First-principles data

At the PET-OMAD-S (machine-learned potential) level, tetragonal strontium mercury germanide (Sr2HgGe) [P4/mmm, tetragonal] (P4/mmm order with 67% unlike pairs) shows an atomic volume of 28.6 Å^3/atom.